{"compound": "InSb (indium antimonide)", "experiment": "microindentation hardness = 220 kgf/mm², longitudinal speed of sound = 3.66 km/s (298 K), transverse speed of sound = 1.91 km/s (293 K), Debye temperature = 202 K", "method": "r2SCAN", "Vickers hardness H_V from an empirical formula [GPa]": 3.345, "longitudinal sound speed in the polycrystalline material [km s⁻¹]": 3.592, "speed of sound (shear waves, polycrystal) [km s⁻¹]": 1.994, "θ_D^el [K]": 201.7}
{"compound": "FeGaO2Br2", "system": "2D sheet, on the lattice of FeGaO2Cl2", "method": "HSE06", "net magnetic moment μ [μB per atom]": 0.00}
{"compound": "trigonal Ni-Zn-Sn compound NiZnSn2", "space_group": "No. 164", "system": "-3% biaxial strain in the (0001) plane", "method": "r2SCAN", "DOS(E_F) [states/eV per atom]": 0.380, "mean Fermi speed [10⁵ m/s]": 9.052, "mean in-plane stress (negative in compression) [GPa]": -5.694}
{"compound": "rhombohedral In3GaAs2Sb2", "space_group": "No. 160", "system": "+1% uniaxial strain along [11-20], other dimensions held", "method": "vdW-DF-cx", "E_strain [meV per atom]": 0.766, "axial stress under uniaxial loading (tensile positive) [GPa]": 0.800}